{"compound": "NaLiPdF6", "space_group": "#149", "method": "r²SCAN", "E_form [eV per atom]": -2.28}
{"compound": "PtB2O4", "space_group": "#15", "method": "WC", "remark": "doubtful: it includes the strain energy of another functional's geometry", "E_form [eV per atom]": -1.58}
{"compound": "PNbO4", "space_group": "#88", "method": "LDA", "remark": "doubtful: it includes the strain energy of another functional's geometry", "E_form [eV per atom]": -2.32}
{"compound": "HfRhAu2", "space_group": "#123", "method": "GGA-PBEsol", "E_form [eV per atom]": -0.49}
{"compound": "CsTlO2", "space_group": "#166", "method": "GGA-PBEsol", "E_form [eV per atom]": -1.03}
{"compound": "ScZrRh6", "space_group": "#123", "method": "optB88-vdW", "remark": "doubtful: it includes the strain energy of another functional's geometry", "E_form [eV per atom]": -0.65}
{"compound": "Mg4HgZnO6", "space_group": "#12", "method": "HSE", "E_form [eV per atom]": -2.03}
{"compound": "RhPdNi2Ge2", "space_group": "#99", "method": "r²SCAN", "E_form [eV per atom]": -0.44}
{"compound": "BeZn4S5", "space_group": "#160", "method": "r²SCAN", "E_form [eV per atom]": -1.02}
{"compound": "Ca2CdS3", "space_group": "#71", "method": "r2SCAN+D3(BJ)-ATM", "E_form [eV per atom]": -1.70}
{"compound": "FePd5", "space_group": "P-62m", "method": "N12", "E_form [eV per atom]": -0.04}
{"compound": "Ba2N2H", "space_group": "#15", "method": "BEEF-vdW", "E_form [eV per atom]": -0.58}
{"compound": "Sr2RhAl", "space_group": "#160", "method": "r²SCAN", "E_form [eV per atom]": -0.47}
{"compound": "BiPS2I2", "space_group": "#6", "method": "rVV10", "E_form [eV per atom]": -0.43}
{"compound": "FrCsRb2Pt2H4", "space_group": "Amm2", "method": "r²SCAN", "E_form [eV per atom]": -0.36}
{"compound": "Zr3Pt4Sb4", "space_group": "I-42m", "method": "GGA-PBEsol", "E_form [eV per atom]": -0.89}
{"compound": "HgCd3STe3", "space_group": "R3m", "method": "LDA", "E_form [eV per atom]": -0.29}
{"compound": "W2N", "space_group": "Pmmn", "experiment": "W2N (Fm-3m): formation enthalpy -17.2 kcal/mol (298 K)", "method": "LDA", "E_form [eV per atom]": -0.44}
{"compound": "KAlSe2", "space_group": "#166", "method": "PET-OMat-S (machine-learned potential)", "E_form [eV per atom]": -1.00}
{"compound": "Hg4S2SeTe", "space_group": "C2/m", "method": "HSE", "remark": "doubtful: it includes the strain energy of another functional's geometry", "E_form [eV per atom]": -0.04}
{"compound": "CsLiTeBr5Cl", "space_group": "P1", "method": "LDA", "E_form [eV per atom]": -1.27}
{"compound": "Hg2Mg3S2Te3", "space_group": "#44", "method": "BEEF-vdW", "E_form [eV per atom]": -0.69}
{"compound": "Ba3In4O9", "space_group": "R-3", "method": "MACE-MPA-0 (machine-learned potential)", "E_form [eV per atom]": -2.10}
{"compound": "SrLaNaSSe2", "space_group": "#63", "method": "r2SCAN+D3(BJ)-ATM", "E_form [eV per atom]": -2.04}